{"compound": "bare TiN(100) versus amorphous Al2O3 with 7.2 OH per nm²", "system": "initial uptake of tetrakis(dimethylamido)molybdenum after the inhibitor bis(dimethylamino)dimethylsilane (100 Pa; a full layer wherever it stays), precursor at 10 Pa", "method": "transition-state theory on r2SCAN+rVV10 (no better than guessing on published processes)", "remark": "this method missed its lab check on sticking probabilities; first steps on ideal surfaces, not a film's selectivity; one patch of a glass that a learned potential made; the slab has a lower form; this approach missed its lab check on selectivity; uptake on TiN(100) is rough", "log₁₀ of the uptake-rate ratio of TiN(100) to Al2O3 at 150 °C": -10.1}